Calculated properties

Q: What does DFT-r2SCAN give for a (100)-oriented tetragonal Be4Ni4RhSi surface (P4/m) (non-spin-polarized)?
A: The surface formation energy is 2.42 J/m².

Q: What does r2SCAN+rVV10 with HSE06 band edges give for TiCoSb (110) (F-43m) grown on CaMg2N2 (10-11) (P-3m1)?
A: The hole barrier from TiCoSb into CaMg2N2 is 1.54 eV and the electron barrier from CaMg2N2 into TiCoSb is -0.369 eV.

Q: What does r2SCAN+rVV10 with HSE06 band edges give for CaTiO3 (010) (Pnma) grown on ZnO (11-20) (P6_3mc)?
A: The hole barrier from CaTiO3 into ZnO is -0.385 eV and the electron barrier from ZnO into CaTiO3 is 1.02 eV.

Q: What does DFT-r2SCAN give for ScHfOsAl (F-43m)?
A: The E_form is -0.53 eV per atom.

Task: estimate the HSE06 with r2SCAN's spin-orbit shift result for PtSe2 on MoSSe.
Answer: calculated energy gap of MoSSe 1.94 eV and calculated energy gap of PtSe2 1.74 eV

Task: estimate the HSE06+SOC result for an In0.4375Al0.5625P/Zn0.4375Cd0.5625S heterostructure grown on Ge(110) (remark: this method failed a lab check: barrier for electrons).
Answer: electron barrier from In0.4375Al0.5625P into Zn0.4375Cd0.5625S -0.479 eV

Task: estimate the r2SCAN+rVV10 result for a MgCl2 (0001) (P-3m1)/C (110) (Fd-3m) junction.
Answer: work per unit area to separate the interface into two free surfaces 0.250 J/m², shortest distance across the interface 3.34 Å and interface dipole barrier -0.0520 eV

Q: What does r2SCAN+rVV10 with HSE06 band edges give for GaN (0001)A (P6_3mc) grown on AgCd2GaS4 (110) (Pmn2_1), coincidence cell 2?
A: The hole barrier from GaN into AgCd2GaS4 is -0.0118 eV and the electron barrier from AgCd2GaS4 into GaN is 0.962 eV.